Simulation summary

Crystal	Symmetry	Case	Functional	Remark	Result
Si	Fd-3m	ordered alloy with Pb on 1 of 16 Si sites, neutral Si15Pb cell of symmetry F-43m, in shear on (111) along [11-2], other stresses relaxed	r²SCAN	-	volumetric strain at a shear strain of 1.4% 0.0 %; volumetric strain at a shear strain of 3.5% 0.0 %; volumetric strain at a shear strain of 7% -0.1 %; volumetric strain at a shear strain of 10.5% -0.3 %; volumetric strain at a shear strain of 14% -0.7 %; volumetric strain at a shear strain of 17.5% -1.1 %
aluminum nitride	P63mc, #186	wurtzite structure, in shear on (10-10) along [0001], other stresses relaxed	r²SCAN	-	volumetric strain at a shear strain of 21% -0.7 %; volumetric strain at a shear strain of 24.5% -1.0 %
gallium arsenide	F-43m, #216	in compression along [110], other stresses relaxed	r²SCAN	past the first instability in r2SCAN	(V − V0)/V0 at 16% strain in compression -9.5 %; (V − V0)/V0 at 16.6% strain in compression -9.7 %; (V − V0)/V0 at 18% strain in compression -9.8 %
cobalt disilicide	Fm-3m, #225	fluorite-type structure, in compression along [111], other stresses relaxed	r²SCAN	past the first instability in r2SCAN	(V − V0)/V0 at 8% strain in compression -3.8 %; (V − V0)/V0 at 10% strain in compression -4.8 %; (V − V0)/V0 at 12% strain in compression -5.8 %; (V − V0)/V0 at 14% strain in compression -7.1 %; (V − V0)/V0 at 16% strain in compression -8.2 %; (V − V0)/V0 at 18% strain in compression -8.8 %
gallium nitride	P63mc, #186	wurtzite structure, under a constant hydrostatic pressure of 4 GPa, in tension along [0001], other stresses relaxed, stress and strain counted from the hydrostatic state	r²SCAN	-	volumetric strain at a tensile strain of 15% 11.6 %; volumetric strain at a tensile strain of 16.2% 13.0 %; volumetric strain at a tensile strain of 17.5% 14.4 %
Ge	Fd-3m	under a constant hydrostatic tension of 2 GPa, in tension along [100], other stresses relaxed, stress and strain counted from the hydrostatic state	r²SCAN	-	volumetric strain at a tensile strain of 30% 19.8 %; volumetric strain at a tensile strain of 32.5% 19.5 %
carbon	Fd-3m, #227	under a constant hydrostatic tension of 2 GPa, in tension along [100], other stresses relaxed, stress and strain counted from the hydrostatic state	r²SCAN	-	volumetric strain at a tensile strain of 15% 14.4 %; volumetric strain at a tensile strain of 17.5% 17.4 %; volumetric strain at a tensile strain of 20% 20.5 %; volumetric strain at a tensile strain of 22.5% 23.7 %; volumetric strain at a tensile strain of 25% 27.0 %; volumetric strain at a tensile strain of 27.5% 30.5 %
titanium nitride	Fm-3m, #225	in tension along [211], other stresses relaxed	r²SCAN	-	volumetric strain at a tensile strain of 1% 0.5 %; volumetric strain at a tensile strain of 2.5% 1.4 %; volumetric strain at a tensile strain of 5% 2.8 %; volumetric strain at a tensile strain of 7.5% 4.2 %; volumetric strain at a tensile strain of 10% 5.7 %; volumetric strain at a tensile strain of 12.5% 7.2 %